Calculated properties

| Compound | Symmetry | Case | Theory | net magnetization [Bohr magnetons per atom] |
|---|---|---|---|---|
| PtNi8 | I4/mmm | spins ferromagnetic | r2SCAN+rVV10 | 0.72 |
| ZnCo3Mn5Nb3 | P3m1, trigonal | - | BLYP | 0.11 |